Calculated properties

When a defect pair of a carbon-on-aluminum substitution and a silicon-on-aluminum substitution in alpha-aluminum(III) oxide (lowest-energy configuration for each charge state) is calculated with r²SCAN (remark: not checked against measurements), the lowest principal value of the elastic dipole (positive if it expands the crystal) (charge 0) is -7.9 eV, the middle principal value of the elastic dipole (positive if it expands the crystal) (charge 0) is -7.9 eV and the highest principal value of the elastic dipole (positive if it expands the crystal) (charge 0) is 0.7 eV. We ran r²SCAN on vacancy-assisted bismuth migration in cubic AlSc (space group Pm-3m, No. 221) (Al-substitutional, in a pair with V_Al, rich limits at Δμ_i = 0 or zero vacancy formation energy, whichever is reached first, without other compounds) (remark: this method missed its lab check; the whole cell distorts, so it may depend on the cell's size; an upper bound; diffusion in real samples may be far faster) and found that its activation energy of diffusion with equilibrium vacancies (Sc-rich) is 2.71 eV and its activation energy of diffusion with equilibrium vacancies (Al-rich) is 3.69 eV. We ran r2SCAN+rVV10 on a surface C atom (bonded to 3 Si, and to In of the adsorbate; level with the adsorbate-free surface's top heavy atom) beside reacted InMe3 (split into CH3In (on C and Si), CH3 (on Si) and CH3 (on C)) on bare 4H-SiC(11-20) (surface coverage 0.93 nm⁻²) (remark: other products may be lower) and found that its shortest bond length C-Si is 1.78 Å, its longest bond length C-Si is 1.93 Å and its bond length C-In (to the adsorbate) is 2.48 Å. When a defect pair of a bismuth substitutional and a carbon substitutional in elemental silicon (Si) (charge 0, spin 1/2, about C3v symmetry, nucleus: Bi with 1 C at 2.60 Å and 3 Si at 2.65 Å, part of the defect, 2.6 Å from the atom with the most spin) is calculated with PBEsol on HSE06 geometries (remark: the isotropic part lacks core polarization), the isotropic ²⁰⁹Bi hyperfine coupling a is 5536 MHz and the axial ²⁰⁹Bi hyperfine coupling b (A∥ = a + 2b) is 35.2 MHz. When the gas-phase ligand exchange SiCl(CH3)3 + GeH4 → SiHCl(CH3)2 + GeH3CH3 is calculated with transition-state theory with Eckart tunneling on CCSD(T)//ωB97X-D3(BJ) (remark: not checked against measurements; its basis overbinds saddles with such heavy atoms, so the barrier is probably too low), the log10 of the rate constant in cm³ molecule⁻¹ s⁻¹ (100 °C, high-pressure limit) is -59.2, the log10 of the rate constant in cm³ molecule⁻¹ s⁻¹ (200 °C, high-pressure limit) is -49.6, the log10 of the rate constant in cm³ molecule⁻¹ s⁻¹ (300 °C, high-pressure limit) is -43.3 and the log10 of the rate constant in cm³ molecule⁻¹ s⁻¹ (400 °C, high-pressure limit) is -38.9. When a single W adatom on Al(111) with Sn in a quarter of its top layer is calculated with r2SCAN+rVV10 (remark: the adatom is metastable, as it's lower once it enters or rearranges the surface; the adatom is partly embedded, or the surface buckles under it; the added element's arrangement is assumed), the energy change on exchange with a surface atom is -2.426 eV. We ran optB88-vdW//rev-vdW-DF2 on CHCHCHC adsorbed on Ir(111) precovered with 5.8 O per nm² (1.03 nm² cell) (remark: the same calculation in rev-vdW-DF2 missed its lab check on clean surfaces) and found that its formation energy (against CH4(g) and H2(g)) is 4.24 eV and its change in adsorption energy from the clean surface (positive if weaker) is 0.51 eV. We ran r²SCAN on a defect pair of antisite phosphorus on the indium sublattice and antisite phosphorus on the indium sublattice in indium monophosphide (InP) (charge 0, C1 symmetry, local vibrational mode: the 7th highest of 15 found about its light atoms, mostly of atoms other than the defect's P and P, in a phonon gap) (remark: further local modes may be missing) and found that its share of the mode's kinetic energy (on a P 2.27 Å from the defect's P) is 0.43, its share of the mode's kinetic energy (on a P 2.28 Å from the defect's P) is 0.15, its share of the mode's kinetic energy (on a P 2.29 Å from the defect's P, the higher in share of 2 such) is 0.08 and its share of the mode's kinetic energy (on a P 2.29 Å from the defect's P, the lower in share of 2 such) is 0.07. When a Si atom (bonded to 1 H at 1.48 Å, 2 Si at 2.32 to 2.33 Å and 1 Ge at 2.38 Å; bonded to the added H; 1.6 Å into the Si0.75Ge0.25 from the Si0.75Ge0.25/SiO2 interface at the channel's upper face) at a Si vacancy with added 2 H (charge -1; spin moment 1 μB; 2.5 Å into the Si0.75Ge0.25 from the Si0.75Ge0.25/SiO2 interface at the channel's upper face) in a stack of HfO2/SiO2 on Si0.75Ge0.25(001) strained to Si is calculated with PBEsol ΔSCF on HSE06 geometries (remark: atoms' shifts narrowly missed their lab check; one small model of the interface; the alloy is an ordered stand-in; the mean of any spin-split line; the frozen core made Si's shifts 12% too large in test molecules), the core-level Si 2p binding-energy shift (relative to the mean line inside the Si0.75Ge0.25 without the defect) is -0.39 eV. When H interface diffusion at the Cu(111) ∥ Ti(0001) CSL interface (4:3 coincidence cell, rotation angle 30°, Ti strained by -0.6% and -0.6%) is calculated with r²SCAN (remark: this method missed its lab check; an idealized interface), the energy of the substitutional H above the most stable state of H there is 0.87 eV. When Ru35Nb65 in the amorphous state (quenched from the liquid, stationary atoms) is calculated with r2SCAN + Kubo-Greenwood on PBEsol geometries (remark: this method missed its lab check on glasses; not fully relaxed; a learned potential made the glass), the residual resistivity is 111 μΩ cm. We ran PBEsol on V vacancies on Si-terminated VSi2(10-12) (C40 structure) (bulk-truncated surface, most stable termination) (remark: not checked against measurements; its lowest form is Si vacancy plus Si on V's site; uses lower magnetic states in which it wasn't relaxed; this ideal face wouldn't be stable in equilibrium) and found that its effective formation energy (against the bulk, stoichiometric crystal at 300 °C) is 0.98 eV.